Cu4Zr3Si6 [I4/mmm], interstitial hydrogen | r²SCAN | change in total magnetic moment of the cell on adding one H atom: 0.00 Bohr magnetons
MoNi4 [I4/m], interstitial H | r²SCAN | change in total magnetic moment of the cell on adding one H atom: 0.00 Bohr magnetons
TiHf2C3 [P-3m1], interstitial hydrogen | r²SCAN | change in total magnetic moment of the cell on adding one H atom: 0.00 Bohr magnetons | binding energy Eb of one inserted H atom: -0.517 eV
silicon(IV) oxide (SiO2) [I-42d], interstitial hydrogen | r²SCAN | change in total magnetic moment of the cell on adding one H atom: 1 Bohr magnetons